CdPbSb2 (I-42d) / DFT (LDA) / average volume per atom 34.2 Å³/atom